DFT results

DFT (PBEsol) run on tetragonal Ce2 Ir3 Pd1 Si4 [P-4m2, No. 115], under 2.5 GPa pressure finished: lattice constant a = 4.114 Å, lattice constant c = 9.814 Å, density = 10.75 g/cm³, mean distance to the nearest neighbour = 2.536 Å, shortest distance from Si to its first shell of neighbours = 2.360 Å, longest distance from Si to its first shell of neighbours = 2.438 Å
r2SCAN meta-GGA run on orthorhombic C2 Hf5 P2 Zr1 [Amm2, No. 38], biaxially strained by -1.5% in the (100) plane finished: lattice constant a = 8.684 Å, lattice constant b = 3.368 Å, lattice constant c = 10.72 Å, density = 11.33 g/cm³, mean distance to the nearest neighbour = 2.335 Å, shortest distance from C to its first shell of neighbours = 2.250 Å